DFT results

r2SCAN+rVV10 run on I4/mmm NbPd3(112) on P63/mmc Mg(10-10), fit 4 finished: work of separation W_sep = 2.73 J/m^2, closest atomic contact across the interface = 2.46 Å, work function of NbPd3 minus that of Mg = 1.37 eV
r2SCAN+rVV10 run on I4/mmm In(110) on P4/nmm ZrSiS(001) finished: work of separation W_sep = 0.508 J/m^2, closest atomic contact across the interface = 2.84 Å, work function of In minus that of ZrSiS = -0.767 eV
r2SCAN+rVV10 run on cubic barium telluride (100) with a tetragonal Ba2HfS4 (001) overlayer finished: work of separation W_sep = 0.880 J/m^2, closest atomic contact across the interface = 3.09 Å, interfacial dipole shift = -0.643 eV
r2SCAN+rVV10 run on orthorhombic gallium (001) with a tetragonal TiAlN2 (001) [rock salt (100)] overlayer, lattice match 2 finished: work of separation W_sep = 1.61 J/m^2, closest atomic contact across the interface = 2.32 Å, work function of TiAlN2 minus that of Ga = -2.59 eV
r2SCAN+rVV10 run on rhombohedral NaHoS2 (0001) with a cubic zinc sulfide (110) overlayer, lattice match 4 finished: work of separation W_sep = 0.244 J/m^2, closest atomic contact across the interface = 2.72 Å, interfacial dipole shift = 0.495 eV
r2SCAN+rVV10 run on Fm-3m TiN(100) on Pm-3m NbO(100) finished: work of separation W_sep = 4.14 J/m^2, closest atomic contact across the interface = 2.16 Å, work function of TiN minus that of NbO = -0.581 eV
r2SCAN+rVV10 run on orthorhombic zirconium digermanide (010) with an orthorhombic hafnium digermanide (010) overlayer, lattice match 2 finished: work of separation W_sep = 3.62 J/m^2, closest atomic contact across the interface = 2.86 Å, work function of HfGe2 minus that of ZrGe2 = -1.46 eV
r2SCAN+rVV10 run on bilayer HfNBr (group 59) finished: ideal work of separation = 0.228 J/m^2, interfacial shear stiffness = 16.3 GPa/nm, interlayer gap between outermost atomic planes = 2.79 Å
r2SCAN+rVV10 run on orthorhombic strontium hafnate (010) with a trigonal tantalum hemicarbide (01-11) overlayer (remark: this method failed a lab check: work of separation) finished: work of separation W_sep = 2.05 J/m^2
r2SCAN+rVV10 run on rhombohedral antimony telluride (0001) with a monoclinic zirconium triselenide (001) overlayer finished: work of separation W_sep = 0.306 J/m^2, closest atomic contact across the interface = 3.79 Å, interfacial dipole shift = 0.104 eV
r2SCAN+rVV10 run on P6/mmm LaGa2(0001) on Pmn21 Cu2HgSiS4(010) (remark: this method failed a lab check: work of separation) finished: work of separation W_sep = 2.31 J/m^2
r2SCAN+rVV10 run on trigonal silicon nitride (10-10) with an orthorhombic bismuth sulfide (100) overlayer finished: work of separation W_sep = 1.14 J/m^2, closest atomic contact across the interface = 2.13 Å, interfacial dipole shift = -0.491 eV
r2SCAN+rVV10 run on P-3m1 BaMg2P2(0001) on P63/mmc MoSe2(0001) finished: work of separation W_sep = 0.433 J/m^2, closest atomic contact across the interface = 2.92 Å, interfacial dipole shift = -0.291 eV
r2SCAN+rVV10 run on rhombohedral boron suboxide (01-12) with a cubic boron nitride (110) overlayer finished: work of separation W_sep = 1.37 J/m^2, closest atomic contact across the interface = 1.56 Å, interfacial dipole shift = -0.907 eV
r2SCAN+rVV10 run on rhombohedral molybdenum diboride (10-14) with a cubic aluminum (100) overlayer finished: work of separation W_sep = 2.69 J/m^2, closest atomic contact across the interface = 2.25 Å, work function of Al minus that of MoB2 = -0.575 eV
r2SCAN+rVV10 run on monoclinic bismuth diselenide (10-1) with a tetragonal Ba2ZnN2 (101) overlayer finished: work of separation W_sep = 1.31 J/m^2, closest atomic contact across the interface = 2.17 Å, interfacial dipole shift = -2.82 eV